formula  space group  system  functional  average volume per atom [Å³ per atom]
PtNiGeSi  P21  (100) biaxial strain, ε = +1%  PET-OMat-S (machine-learned potential)  15
Zn4TeSe3  P-43m  -  r2SCAN meta-GGA  24